Calculated properties

SrRuO3 (I4/mcm, #140), Cd-on-Ru substitution (Cd(Ru)), site fraction 1/8 / DFT-PBEsol (remark: doubtful) / DOS near EF (about ±0.4 eV) 0.508 states/eV per atom / DOS spin polarization near EF -4.49 % / net spin magnetic moment per cell 8.958 μB / largest single-site spin moment (m_max) 1.274 μB
CaMg3Bi3 (R-3, #148) / v2-sregTM / DOS near EF (about ±0.4 eV) 0.508 states/eV per atom
PtB (Fmmm, #69) / DFT-PBEsol / DOS near EF (about ±0.4 eV) 0.109 states/eV per atom
Au12CuIn3 (P4/mmm, #123), Sn-on-In substitution (Sn(In)) (site 1 of 2), site fraction 1/6 / hybrid DFT (HSE06) / DOS near EF (about ±0.4 eV) 0.269 states/eV per atom
Co8C3N (C2/m, #12) / DFT (r2SCAN) / DOS near EF (about ±0.4 eV) 0.953 states/eV per atom / Co2N–Co2C mixing energy (Pnnm endmembers as reference) -6.752 meV atom⁻¹
Ba2NiP (R3m, #160) / vdW-DF-cx / DOS near EF (about ±0.4 eV) 0.601 states/eV per atom
LaPtIn3 (I4mm) / hybrid DFT (HSE06) / DOS near EF (about ±0.4 eV) 0.382 states/eV per atom
La3AgAl3Ge2 (P31m, #157), neutral Ge-on-Al antisite defect (Ge(Al)), 27-atom supercell / HSE03 / DOS near EF (about ±0.4 eV) 0.352 states/eV per atom
FeCoSn4 (I422), neutral Sn vacancy, 24-atom cell / vdW-DF-cx / DOS near EF (about ±0.4 eV) 0.804 states/eV per atom / DOS spin polarization near EF -38.33 % / largest single-site spin moment (m_max) 2.046 μB
CmSe2 (P4/nmm), Br substituting for Se (8-fold site), 1 in 16 / DFT (LDA) / DOS near EF (about ±0.4 eV) 0.422 states/eV per atom / DOS spin polarization near EF -62.90 % / largest single-site spin moment (m_max) 6.632 μB
Ni2Ag2Cu2Al9 (P3m1), neutral Ni vacancy (site 2 of 2), 45-atom cell / DFT-PBEsol / DOS near EF (about ±0.4 eV) 0.242 states/eV per atom
La2Pd6BSn (C2/m, #12), neutral Sn interstitial (Sn(i)), 30-atom supercell / DFT (r2SCAN) / DOS near EF (about ±0.4 eV) 0.449 states/eV per atom
Sc3P2Bi (P6_3/mmc, #194), neutral Sc-on-Bi antisite defect (Sc(Bi)), 36-atom supercell / DFT (LDA) / DOS near EF (about ±0.4 eV) 0.461 states/eV per atom
Y2Pd3ZnSi4 (P-4m2, #115), Au-on-Pd substitution (Au(Pd)) (4-fold site), site fraction 1/12 / hybrid DFT (HSE06) / DOS near EF (about ±0.4 eV) 0.265 states/eV per atom
BaMg4Ge3 (P4/mmm), neutral Ge interstitial, 32-atom cell / hybrid DFT (HSE06) / DOS near EF (about ±0.4 eV) 0.155 states/eV per atom
TaSiC2 (Cm) / hybrid DFT (HSE06) / DOS near EF (about ±0.4 eV) 0.250 states/eV per atom